First-principles data

amorphous Al2O3 with 7.2 OH per nm², reaction O-H* + Ru(cymene)(chd) → O-Ru(cymene)(chd·H)* (Ru(cymene)(chd) = (1,3-cyclohexadiene)(p-cymene)ruthenium), 1.11 nm² cell, gas at 10 Pa | transition-state theory on ωB97M-V//r2SCAN+rVV10 (remark: r2SCAN+rVV10 missed its lab check on sticking probabilities; a lower path may exist; crowded by its periodic images; includes a surface proton's move; one patch of a glass that a learned potential made; the product can fall back, so it assumes a further step that takes 1 s; the saddle may be that of another motion; the slab has a lower form) | log10 of the net rate per site in s⁻¹, ignoring competing reactions (150 °C) -10.6 | log10 of the net rate per site in s⁻¹, ignoring competing reactions (250 °C) -10.8 | log10 of the net rate per site in s⁻¹, ignoring competing reactions (350 °C) -11.7 | log10 of the net rate per site in s⁻¹, ignoring competing reactions (450 °C) -12.3
an isolated pair of neutral Sr and Cs atoms, lowest electronic state found, spin-unrestricted | scalar-relativistic LDA (remark: unlike r2SCAN's) | net number of unpaired spins (1.5 Å apart) 1
bare RuAl(110), N atom (bonded to 3 H, and to Ru of the surface) of intact adsorbed NH3, coverage 1.00 per nm² | r2SCAN ΔSCF on r2SCAN+rVV10 geometries (remark: its lab check passed, but had no case like this) | core-level N 1s binding energy (from the Fermi level, calibrated to one measured line) 400.24 eV
reaction AlH(N(CH3)2)2* → Al(N(CH3)2)2* + H* on Al/Co-terminated CoAl(110) | RPBE//rev-vdW-DF2 | activation barrier from the adsorbed reactant 0.07 eV | energy of the transition state relative to the gas-phase reactant -1.74 eV
amorphous indium-gallium oxide (1:5 In:Ga), metal with a share of the trapped electrons at an O vacancy (charge 0) | LAK ΔSCF on r2SCAN geometries (remark: not checked against measurements; a learned potential made the glass; some sites include a lasting rearrangement of the glass) | core-level Ga 2p binding-energy shift (relative to its element's mean in the defect-free film, mean over 12 sites where that is Ga) -0.39 eV | core-level Ga 2p binding-energy shift (relative to its element's mean in the defect-free film, lowest of 12 sites where that is Ga) -0.65 eV | core-level Ga 2p binding-energy shift (relative to its element's mean in the defect-free film, highest of 12 sites where that is Ga) 0.01 eV | scatter (1σ) of the core-level Ga 2p binding-energy shift (over 12 sites where that is Ga) 0.23 eV | core-level Ga 2p binding-energy shift (relative to its element's mean in the defect-free film, mean over the 8 sites where it's bonded to 3 O) -0.38 eV | core-level Ga 2p binding-energy shift (relative to its element's mean in the defect-free film, mean over the 4 sites where it's bonded to 4 O) -0.41 eV
Si(100)-2×1 surface with one OH and one H per dimer and all OH groups aligned on one side of the row, reaction O-H* + AlCl3 → O-AlCl2* + HCl (first ligand exchange), in-plane supercell area of 1.18 nm² | HSE06-D3(BJ)//r2SCAN+rVV10 with a CCSD(T) cluster correction (remark: r2SCAN+rVV10 missed its lab check on barriers) | activation barrier (from the adsorbed state) 1.07 eV | transition-state energy (relative to the separated reactants) -0.99 eV | reverse barrier (from the adsorbed products) 0.69 eV
splitting of a free CH2FCF2 molecule into neutral CH2FCF and F fragments, parent molecule: 1,1,2-trifluoroethyl radical | PBE0-D3(BJ)//ωB97X-D3(BJ) (remark: not checked against measurements) | bond dissociation energy at 0 K 4.79 eV
a free-standing (001) film of 6 cation layers cut from polar orthorhombic (Pca21) ZrO2, polar axis c, 1×2 cell, with 2 × (OH⁻ added on the positive face and H⁺ added on the negative face), doped with 1 Ti for Zr per 53 Å² cell, dopants in the outermost cation layer at the polarization's negative face | r2SCAN+rVV10 (remark: not checked against measurements) | solution energy (taking up rutile TiO2 and giving off monoclinic ZrO2) -0.308 eV per Ti
an isolated pair of neutral Cu and Ta atoms, lowest electronic state found, spin-unrestricted | scalar-relativistic r2SCAN | expectation value of S² (0.35 Å apart) 2.11 | expectation value of S² (0.4 Å apart) 2.05 | expectation value of S² (0.45 Å apart) 2.01 | expectation value of S² (0.5 Å apart) 2.01 | expectation value of S² (0.6 Å apart) 6.01 | expectation value of S² (0.7 Å apart) 6.02
polar orthorhombic (Pca21) HfO2 with Lu on 3.12% of the cation sites and Ta on 3.12% of the cation sites, fully relaxed Hf30LuTaO64 supercell, one special quasi-random structure | HSE06 (remark: not checked against measurements) | mean optical permittivity 4.43
isolated V atom on a suspended pristine 1T-SnS2 monolayer, where the adatom comes to rest | r2SCAN+rVV10 (remark: the spin state depends on the k-mesh) | Hirshfeld moment of V 2.04 μB | net spin moment 3 μB
CaCdSn in P-62m, r2SCAN structure | LAK + Boltzmann transport with a constant relaxation time (remark: the same calculation in r2SCAN missed its lab check on Hall coefficients for a constant mean free path; its Fermi surface is small, so slight doping could change this greatly; the mean Hall coefficient's sign depends on the scattering that is assumed) | ordinary weak-field Hall coefficient at 295 K (negative if electron-like) (field along a) 239 ×10⁻¹⁰ m³/C | ordinary weak-field Hall coefficient at 295 K (negative if electron-like) (field along c) 18.6 ×10⁻¹⁰ m³/C | ordinary weak-field Hall coefficient at 295 K (negative if electron-like) (averaged over directions) 166 ×10⁻¹⁰ m³/C
amorphous InGaZnO4 (a-InGaZnO4), O atom (neighbours Ga at 1.79 Å (which has 4 O), Zn at 1.98 Å (3 O), In at 2.11 Å (6 O); 3.61 Å from the defect) at an O vacancy holding one H (charge -1; as H on metal; the missing O was bonded to 1 In, 1 Ga and 2 Zn; nearest metals Ga at 2.0 Å, In at 2.1 Å, Zn at 2.3 Å, Zn at 2.4 Å and In at 3.6 Å) | r2SCAN ΔSCF (remark: not checked against measurements; a learned potential made the glass; it may ionize in a larger cell; metals trap two of the electrons, and in HSE06 such forms are almost never as stable as charge +1; without the cell's charged background, about 0.2 eV higher per unit of positive charge) | core-level O 1s binding-energy shift (relative to its element's mean in the defect-free film) -0.75 eV
loss of one H atom from adsorbed CH3CH2OH to the Mo(110) surface, leaving CH2CH2OH* and H*, at a fluorine precoverage of 10.7 atoms per nm², in-plane cell area 1.12 nm² | rev-vdW-DF2 (remark: not checked against measurements; the layer has a lower arrangement that the search missed) | reaction energy (each species adsorbed separately) -0.10 eV
interstitial oxygen in amorphous indium zinc oxide (In:Zn = 1:1), q = -1, d(O–Zn) = 1.89 Å, d(O–In) = 2.20, 2.31 Å | r²SCAN (remark: a learned potential made the glass) | Bader charge of that O -1.14 e
Si–N hydrolysis at Si(NH2)2-NH in cyclic Si(NH2)2NH(SiH2NH)2 (silicon nitride cluster model, aq, H3PO4-assisted), microsolvated by 3 extra waters, 1 mol/L etchant, associative route | ωB97M-V/C-PCM//B3LYP-D4 (remark: this method missed its lab check; another path, with a much lower barrier, may be taken instead; ωB97M-V's Si-N barriers are far below those from measured etch rates) | Gibbs energy barrier at 25 °C (largest rise from the reactants or any minimum reached first) 53.5 kJ/mol | log10 of the Eyring rate per bond in s⁻¹ (25 °C, 1 mol/L of etchant) 3.4
(10-14) surface of CoCl2 with one extra CoCl2 unit, reaction Co* + 2 Cl* + Hacac(g) → CoCl(acac)(g) + HCl(g) at the added Co atom (originally bonded to 4 Cl), surface area of 1.49 nm² per cell | RPBE//r2SCAN+rVV10 (remark: r2SCAN+rVV10 missed its lab check on which materials etch; its electronic state is in doubt) | overall reaction energy per atom removed 0.19 eV
gas-phase dissociative ionization e⁻ + RhCp(CO)(NMe3) → RhCp(CO)⁺ + NMe3 + 2 e⁻ | ωB97M-V//ωB97X-D3(BJ) (remark: not checked against measurements) | thermochemical threshold energy at 0 K 8.16 eV
wurtzite BeO with Mg on 25% of the cation sites, stress-free, one quasi-random Be36Mg12O48 cell | r²SCAN (remark: not checked against measurements) | static permittivity perpendicular to c (at fixed strain) 7.58 | static permittivity along c (at fixed strain) 9.66 | optical permittivity perpendicular to c 2.92 | optical permittivity along c 2.97
Ga in place of Al at the 180° domain wall on (21-30) in wurtzite AlN, an IDB* with a kink every 2½ cells, whose step moves those kinks, charge 0, one defect per 82 Å² of wall | PBEsol on r2SCAN+rVV10 geometries (remark: not checked against measurements) | barrier for the wall to step through the defect (easier direction) 0.944 eV | barrier for the wall to step through the defect (harder direction) 0.945 eV | highest overall climb for the wall to pass the defect (easier direction) 1.040 eV | highest overall climb for the wall to pass the defect (harder direction) 1.041 eV | barrier for the same area of wall without the defect 0.940 eV
gaseous Ru(EtCp)Me(CO)⁺, doublet, cation of: carbonyl(ethylcyclopentadienyl)(methyl)ruthenium | ωB97X-D3(BJ) | shortest Ru-C distance (center to ligand) 1.930 Å | longest Ru-C distance (center to ligand) 2.288 Å | C-Ru-C angle 84 degrees | smallest C-Ru-EtCp angle 120 degrees | largest C-Ru-EtCp angle 128 degrees
gaseous SnMeBr3⁺, doublet, cation of: tribromo(methyl)tin | ωB97X-D3(BJ) | lowest Hirshfeld spin population on one Br atom 0.00 | highest Hirshfeld spin population on one Br atom 0.50
diamond (C), O-vacancy complex, charge -1, spin 3/2, about Cs symmetry, nucleus: C with 4 C at 1.54 to 1.56 Å, 4.71 Å from the atom with the most spin, mean of 2 alike | PBEsol on HSE06 geometries (remark: the ground state is unsure) | isotropic ¹³C hyperfine coupling a 9.48 MHz | axial ¹³C hyperfine coupling b (A∥ = a + 2b) 1.26 MHz | net spin on the atom (in its Voronoi cell) 0.030 electrons
Al in Fm-3m, Mo migration by the vacancy mechanism, path: the lowest for long-range travel, on Al's site, paired with a vacancy of Al | r²SCAN | migration barrier 2.50 eV